Calculated properties

CdSiSeTe2, sheet, +1% uniaxial strain in its plane, at right angles to a shortest lattice vector, other dimensions held | WC (remark: doubtful) | density of states within about 0.2 eV of the Fermi level 0.377 states/eV per atom
SnSiTe [P4/nmm], (001) in-plane biaxial strain of +1.6% | DFT (PBEsol) | density of states within about 0.2 eV of the Fermi level 0.423 states/eV per atom
Li₂Ag₄O₃ [P3̄m1] | rSCAN | density of states within about 0.2 eV of the Fermi level 0.442 states/eV per atom
TaNb₂WGe₄ [R3m] | DFT (PBE) | density of states within about 0.2 eV of the Fermi level 0.565 states/eV per atom
ZrTiN₂ [P6̄m2] | revPBE | density of states within about 0.2 eV of the Fermi level 0.273 states/eV per atom
WGe2 [I4/mmm] | r2SCAN meta-GGA | density of states within about 0.2 eV of the Fermi level 0.218 states/eV per atom | mean Fermi velocity 4.736 10⁵ m/s
Cr₃MnSe₄ [P2/m], +1.2% axial strain in the [100] direction | DFT (PBEsol) | density of states within about 0.2 eV of the Fermi level 0.723 states/eV per atom | spin polarisation near the Fermi level -15.64 % | largest spin moment on one atom 3.466 μB | energy relative to the unstrained cell 0.646 meV/atom | uniaxial stress, positive in tension 1.202 GPa
Li2MnCoAs2 [P-4m2], +1.6% uniaxial strain along [100] | DFT (PBE) (remark: doubtful) | density of states within about 0.2 eV of the Fermi level 0.573 states/eV per atom | spin polarisation near the Fermi level -10.10 % | largest spin moment on one atom 2.377 μB | energy relative to the unstrained cell 1.012 meV/atom | uniaxial stress, positive in tension 1.673 GPa
CoNiSi₂ [P2₁], -3.6% axial strain in the [100] direction | DFT (PBE) | density of states within about 0.2 eV of the Fermi level 0.386 states/eV per atom
Zr₃MoN₄ [Cmmm], pressurized to 3 GPa | DFT (PBE) | density of states within about 0.2 eV of the Fermi level 0.312 states/eV per atom
CuSnO2 [P4mm] | DFT-LDA | density of states within about 0.2 eV of the Fermi level 0.364 states/eV per atom | mean Fermi velocity 3.596 10⁵ m/s
TaSi3C2Ge2 [P3m1] | DFT-LDA | density of states within about 0.2 eV of the Fermi level 0.224 states/eV per atom
Pb₂Ga₂Te₅ [Cm] | DFT (PBE) | density of states within about 0.2 eV of the Fermi level 0.165 states/eV per atom
RuIrNiSi₆ [I4mm] | DFT (PBEsol) | density of states within about 0.2 eV of the Fermi level 0.412 states/eV per atom
MnAu [Pm3̄m] | DFT-LDA (remark: not the ground state) | density of states within about 0.2 eV of the Fermi level 0.785 states/eV per atom | mean Fermi velocity 5.058 10⁵ m/s | spin polarisation near the Fermi level -56.32 % | largest spin moment on one atom 3.580 μB [experiment: MnAu (phase not stated): ordered moment 4.6 μB (for Mn, neutron diffraction)]
CrGe2S3 [Immm], -2.4% uniaxial strain along [001] | DFT-LDA | density of states within about 0.2 eV of the Fermi level 0.259 states/eV per atom | spin polarisation near the Fermi level 99.72 % | largest spin moment on one atom 3.935 μB